{"formula": "freestanding ZrO2 membrane with (010) faces and 6 cation layers, derived from the polar oIII polymorph (Pca2_1)", "case": "polar axis c, with 2 H2O taken up on each face per 27 Å² cell", "xc": "r²SCAN+rVV10", "remark": "not checked against measurements", "layer-averaged bond length for cation layer 1 (layer 1 outermost, both faces averaged) [angstrom]": 2.139, "layer-averaged bond length for cation layer 2 (layer 1 outermost, both faces averaged) [angstrom]": 2.150, "layer-averaged bond length for cation layer 3 (layer 1 outermost, both faces averaged) [angstrom]": 2.150}
{"formula": "isolated slab of 10 cation layers cut parallel to the (010) plane of β-Ga2O3 (space group C2/m)", "case": "indexed on a 12.2 × 3.0 × 5.8 Å cell, with 3 × (O replaced by 2 F) on each face per 69 Å² cell", "xc": "r²SCAN+rVV10", "remark": "not checked against measurements", "layer-averaged bond length for cation layer 1 (layer 1 outermost, both faces averaged) [angstrom]": 1.911, "layer-averaged bond length for cation layer 2 (layer 1 outermost, both faces averaged) [angstrom]": 1.912, "layer-averaged bond length for cation layer 3 (layer 1 outermost, both faces averaged) [angstrom]": 1.929, "layer-averaged bond length for cation layer 4 (layer 1 outermost, both faces averaged) [angstrom]": 1.929, "layer-averaged bond length for cation layer 5 (layer 1 outermost, both faces averaged) [angstrom]": 1.929}
{"formula": "substrate-free film of 8 cation planes cut parallel to (100) from a halite-type MgO crystal (Fm-3m)", "case": "2×2 cell, with 2 HCl taken up on each face per 35 Å² cell", "xc": "r²SCAN+rVV10", "remark": "not checked against measurements; sensitive to the arrangement of H", "mean cation–anion bond length in cation layer 1 (numbered from the higher-vacuum-level side) [angstrom]": 2.122, "mean cation–anion bond length in cation layer 2 (numbered from the higher-vacuum-level side) [angstrom]": 2.088, "mean cation–anion bond length in cation layer 3 (numbered from the higher-vacuum-level side) [angstrom]": 2.095, "mean cation–anion bond length in cation layer 4 (numbered from the higher-vacuum-level side) [angstrom]": 2.093, "mean cation–anion bond length in cation layer 5 (numbered from the higher-vacuum-level side) [angstrom]": 2.094, "mean cation–anion bond length in cation layer 6 (numbered from the higher-vacuum-level side) [angstrom]": 2.095}
{"formula": "unsupported 8-cation-layer HfO2 (110) slab cleaved from the monoclinic P21/c phase", "case": "at -3% biaxial strain, bare", "xc": "r²SCAN+rVV10", "remark": "not checked against measurements", "layer-averaged bond length for cation layer 1 (layer 1 outermost, both faces averaged) [angstrom]": 2.042, "layer-averaged bond length for cation layer 2 (layer 1 outermost, both faces averaged) [angstrom]": 2.103, "layer-averaged bond length for cation layer 3 (layer 1 outermost, both faces averaged) [angstrom]": 2.101, "layer-averaged bond length for cation layer 4 (layer 1 outermost, both faces averaged) [angstrom]": 2.106}
{"formula": "freestanding Hf0.5Zr0.5O2 membrane with (001) faces and 6 cation layers, derived from the polar oIII polymorph (Pca2_1)", "case": "polar axis c, Hf and Zr in alternate planes, at -1.5% biaxial strain, with 1 × (OH⁻ added on the positive face and H⁺ added on the negative face) per 26 Å² cell", "xc": "r²SCAN+rVV10", "remark": "not checked against measurements", "mean bond length in cation plane 1 from the P+ surface [angstrom]": 2.079, "mean bond length in cation plane 2 from the P+ surface [angstrom]": 2.130, "mean bond length in cation plane 3 from the P+ surface [angstrom]": 2.127, "mean bond length in cation plane 4 from the P+ surface [angstrom]": 2.128, "mean bond length in cation plane 5 from the P+ surface [angstrom]": 2.128, "mean bond length in cation plane 6 from the P+ surface [angstrom]": 2.092}
{"formula": "a free-standing (101) film of 6 cation layers cut from rutile (P42/mnm) GeO2", "case": "2×1 cell, with 1 NH3 taken up on each face per 46 Å² cell", "xc": "r²SCAN+rVV10", "remark": "not checked against measurements", "layer-averaged bond length for cation layer 1 (layer 1 outermost, both faces averaged) [angstrom]": 1.870, "layer-averaged bond length for cation layer 2 (layer 1 outermost, both faces averaged) [angstrom]": 1.888, "layer-averaged bond length for cation layer 3 (layer 1 outermost, both faces averaged) [angstrom]": 1.888}
{"formula": "free-standing rutile (P42/mnm) TiO2(100) slab with 6 cation layers", "case": "2×2 cell, with 3 HF taken up on each face per 54 Å² cell", "xc": "r²SCAN+rVV10", "remark": "not checked against measurements", "layer-averaged bond length for cation layer 1 (layer 1 outermost, both faces averaged) [angstrom]": 1.906, "layer-averaged bond length for cation layer 2 (layer 1 outermost, both faces averaged) [angstrom]": 1.945, "layer-averaged bond length for cation layer 3 (layer 1 outermost, both faces averaged) [angstrom]": 1.950}
{"formula": "free-standing (110) film of 8 cation layers cut from zinc blende (F-43m) AlN", "case": "indexed on a 4.4 × 4.4 × 4.4 Å cell, bare", "xc": "r²SCAN+rVV10", "remark": "not checked against measurements", "layer-averaged bond length for cation layer 1 (layer 1 outermost, both faces averaged) [angstrom]": 1.801, "layer-averaged bond length for cation layer 2 (layer 1 outermost, both faces averaged) [angstrom]": 1.885, "layer-averaged bond length for cation layer 3 (layer 1 outermost, both faces averaged) [angstrom]": 1.894, "layer-averaged bond length for cation layer 4 (layer 1 outermost, both faces averaged) [angstrom]": 1.889}
{"formula": "a free-standing (001) film of 6 cation layers cut from θ (C2/m) Al2O3", "case": "indexed on a 11.8 × 2.9 × 5.6 Å cell, 2×1 cell, with 1 × (3 O replaced by 2 N) on each face per 34 Å² cell", "xc": "r²SCAN+rVV10", "remark": "not checked against measurements", "layer-averaged bond length for cation layer 1 (layer 1 outermost, both faces averaged) [angstrom]": 1.832, "layer-averaged bond length for cation layer 2 (layer 1 outermost, both faces averaged) [angstrom]": 1.845, "layer-averaged bond length for cation layer 3 (layer 1 outermost, both faces averaged) [angstrom]": 1.850}
{"formula": "isolated GaN(11-20) slab of 10 cation planes built from the P6_3mc wurtzite phase", "case": "with 3 H2O taken up on each face per 29 Å² cell", "xc": "r²SCAN+rVV10", "remark": "not checked against measurements; some molecules are loosely bound and turn easily; sensitive to the arrangement of H", "mean cation–anion bond length in cation layer 1 (numbered from the higher-vacuum-level side) [angstrom]": 1.893, "mean cation–anion bond length in cation layer 2 (numbered from the higher-vacuum-level side) [angstrom]": 1.936, "mean cation–anion bond length in cation layer 3 (numbered from the higher-vacuum-level side) [angstrom]": 1.951, "mean cation–anion bond length in cation layer 4 (numbered from the higher-vacuum-level side) [angstrom]": 1.948, "mean cation–anion bond length in cation layer 5 (numbered from the higher-vacuum-level side) [angstrom]": 1.948, "mean cation–anion bond length in cation layer 6 (numbered from the higher-vacuum-level side) [angstrom]": 1.948}
{"formula": "isolated ZnO(11-20) slab of 8 cation planes built from the P6_3mc wurtzite phase", "case": "bare", "xc": "r²SCAN+rVV10", "remark": "not checked against measurements", "layer-averaged bond length for cation layer 1 (layer 1 outermost, both faces averaged) [angstrom]": 1.890, "layer-averaged bond length for cation layer 2 (layer 1 outermost, both faces averaged) [angstrom]": 1.967, "layer-averaged bond length for cation layer 3 (layer 1 outermost, both faces averaged) [angstrom]": 1.973, "layer-averaged bond length for cation layer 4 (layer 1 outermost, both faces averaged) [angstrom]": 1.970}